Compound  Case  Theory  Remark  Surface stress f$_{xx}$ (x along the 7.26 Å cell edge, tensile > 0) [N/m]  Tension-positive surface stress at right angles to the cell's 7.26 Å side [N/m]  Shear surface stress along the 7.26 Å cell edge (absolute value) [N/m]
free-standing HfO$_2$ slab (parent phase: monoclinic P21/c, orientation: (111), cation layers: 2)  surface oxygen replaced by fluorine (2 F per O), 4 O exchanged per side per 49 Å²  r2SCAN+rVV10  not checked against measurements; it may have no barrier to the lower form; only metastable  -1.75  0.30  0.84